First-principles data

Crystal  System  Method  Remark  Result
α-cristobalite SiO2(101) with 4.9 single silanols per nm²  O atom (in C2CoNO3; bonded to N; accepting an H bond from O) of the adsorbed product of the step Co(CO)3(NO) → Co(CO)2(NO)* + CO, coverage 0.61 per nm²  HSE06 ΔSCF on r²SCAN+rVV10 geometries  not checked against measurements; the product may have lower forms  core-level O 1s binding-energy shift (relative to O bonded to N in gaseous Co(CO)3(NO)) -1.30 eV
hydroxylated monoclinic HfO2(-111), with 2.3 terminal OH, 2.3 bridging OH and 2.3 H2O per nm²  recoil ejection of OH from the surface, kick along the outward normal to the group OH as a whole, which has 1 O-Hf bond to the surface and whose O lies 0.56 Å below the highest atom, 1.31 nm² cell at 0 K  PBEsol on r²SCAN geometries  not checked against measurements  frozen-atom removal energy (to take neutral OH far away with every atom frozen) 6.32 eV